First-principles data

Q: What does RPBE give for the ErMn$_6$Sn$_6$(0001) surface (P6/mmm)?
A: The RPBE adsorption energy of CO is -1.09 eV, the RPBE adsorption energy of COOH is -0.10 eV and the DFT-RPBE adsorption energy of CO relative to that of COOH is -1.00 eV.

Task: estimate the RPBE result for the NiCd$_2$In(11$\bar{2}$0) surface (P6$_3$/mmc) (remark: relaxed again to a volume 10% larger than its try's).
Answer: RPBE adsorption energy of CO -1.10 eV, RPBE adsorption energy of COOH -0.35 eV and DFT-RPBE adsorption energy of CO relative to that of COOH -0.75 eV

Q: What does RPBE give for the (-111) surface of Ga27As25N2 (P1)?
A: The RPBE adsorption energy of CO is -0.11 eV.

Task: estimate the RPBE result for the TaPd$_6$Cu$_5$(1 3 2) surface (Cmmm).
Answer: RPBE adsorption energy of CO -1.14 eV

Task: estimate the RPBE result for the (10-1) monoclinic CeBi3S6 surface (P21/m, monoclinic) (remark: relaxed again to an a axis 8% longer than its try's).
Answer: RPBE adsorption energy of CO -0.05 eV

Q: What does RPBE give for the LaRuSi$_3$(1 1 0) surface (I4mm)?
A: The RPBE adsorption energy of CO is -1.77 eV.

Q: What does RPBE give for the Pt$_2$Ga$_3$(01$\bar{1}$1) surface (P$\bar{3}$m1)?
A: The RPBE adsorption energy of CO is -0.63 eV.

Task: estimate the RPBE result for the (10-10) surface of Zr7Pd3 (P63mc).
Answer: RPBE adsorption energy of CO -2.49 eV

Task: estimate the RPBE result for the (102) surface of CuCd2InSe4 (I-42m) (remark: relaxed again to a volume 9% larger than its try's).
Answer: RPBE adsorption energy of CO -0.43 eV, RPBE adsorption energy of COOH 0.52 eV and DFT-RPBE adsorption energy of CO relative to that of COOH -0.95 eV

Task: estimate the RPBE result for the (111) surface of ZrNi4Zn (F-43m).
Answer: RPBE adsorption energy of CO -1.69 eV, RPBE adsorption energy of COOH -1.11 eV and DFT-RPBE adsorption energy of CO relative to that of COOH -0.58 eV

Task: estimate the RPBE result for the Hf$_4$AlN$_2$(1 3 0) surface (Cmcm).
Answer: RPBE adsorption energy of CO -2.068 eV

Task: estimate the RPBE result for the CuGePTe(01$\bar{1}$2) surface (R3m) (remark: relaxed again to a volume 8% larger than its try's).
Answer: RPBE adsorption energy of CO -0.53 eV, RPBE adsorption energy of COOH -0.77 eV and DFT-RPBE adsorption energy of CO relative to that of COOH 0.24 eV

Task: estimate the RPBE result for the bilayer Ruddlesden-Popper Sr$_3$Mo$_2$O$_7$(0 0 1) surface.
Answer: RPBE adsorption energy of CO -0.273 eV

Task: estimate the RPBE result for the (100) surface of ZrIrAl (Amm2).
Answer: RPBE adsorption energy of CO -1.561 eV

Task: estimate the RPBE result for the Zr$_3$ZnN(1 3 0) surface (Cmcm).
Answer: RPBE adsorption energy of CO -2.385 eV

Task: estimate the RPBE result for the Ti$_3$Rh$_2$In$_3$(10$\bar{1}$0) surface (P$\bar{6}$2m).
Answer: RPBE adsorption energy of CO -1.597 eV

Q: What does RPBE give for the Ho$_2$Ni$_3$Ir(11$\bar{2}$0) surface (R$\bar{3}$m)?
A: The RPBE adsorption energy of CO is -2.32 eV.

Q: What does RPBE give for the TaNb$_2$Au(0 1 0) surface (Cmmm)?
A: The RPBE adsorption energy of CO is -2.14 eV.

Q: What does RPBE give for the TbRhGe(2 1 0) surface (Pnma) (slab: large)?
A: The RPBE adsorption energy of CO is -1.235 eV.

Task: estimate the RPBE result for the BaRh$_5$Sb$_3$(0 0 1) surface (Cmcm).
Answer: RPBE adsorption energy of CO -2.32 eV

Task: estimate the RPBE result for Ti$_3$NbC$_4$ (Cmmm) (remark: −1.09 eV on another face).
Answer: RPBE adsorption energy of CO -0.686 eV

Task: estimate the RPBE result for the Nd$_2$Hg$_7$(0001) surface (P$\bar{3}$m1) (remark: relaxed again to a volume 9% larger than its try's).
Answer: RPBE adsorption energy of CO -0.59 eV

Q: What does RPBE give for the CaRhCu(1 0 1) surface (Imma) (remark: relaxed again to a volume 8% larger than its try's)?
A: The RPBE adsorption energy of CO is -2.43 eV.

Q: What does RPBE give for the L12 Cu$_3$Ag(1 1 1) surface (Pm$\bar{3}$m) (remark: relaxed again to a volume 8% larger than its try's)?
A: The RPBE adsorption energy of CO is -0.49 eV, the RPBE adsorption energy of COOH is 0.01 eV and the DFT-RPBE adsorption energy of CO relative to that of COOH is -0.50 eV.